First-principles data

Formula  System  Functional  Remark  Result
O2_ad → 2 O_ad on Rh(211) with a preadsorbed Cl layer of 5.6 atoms nm⁻²  slab cell with a surface area of 1.07 nm²  rev-vdW-DF2  this method missed its lab check on clean surfaces' barriers; the saddle is mainly another motion than the bond's breaking  reverse activation barrier from the separately adsorbed products 1.93 eV; transition-state destabilisation relative to the clean surface, both energies referenced to the gas (positive = less stable) 1.02 eV
cleavage of CH3CH2I* into CH3CHI* and H* on the (0001) face of ruthenium predosed with 1.9 chd per square nanometre  1.59 nm² cell, chd: 1,3-cyclohexadiene  r²SCAN+rVV10//rev-vdW-DF2  the same calculation in rev-vdW-DF2 missed its lab check on clean surfaces' barriers; an adsorbed state may be short-lived; only an estimate, as no saddle converged; further bonds break past the saddle; the top lies below the separated reactants or products  reverse activation barrier from the separately adsorbed products -0.88 eV
HCOOH* dissociation to CHOH* + O* on CH2CHCH2/Ir(111) with 2.9 CH2CHCH2 species/nm²  slab cell with a surface area of 1.03 nm²  RPBE//rev-vdW-DF2  -  reverse activation barrier from the separately adsorbed products 0.65 eV; transition-state destabilisation relative to the clean surface, both energies referenced to the gas (positive = less stable) 0.54 eV
reaction Si3H8* + F* → SiH3SiH2SiH2* + HF* on Si-terminated PtSi(011) (axes b < a < c) precovered with 5.1 F per nm²  slab cell with a surface area of 1.58 nm²  r²SCAN+rVV10//rev-vdW-DF2  the same calculation in rev-vdW-DF2 missed its lab check on clean surfaces' barriers  reverse activation barrier from the separately adsorbed products 1.56 eV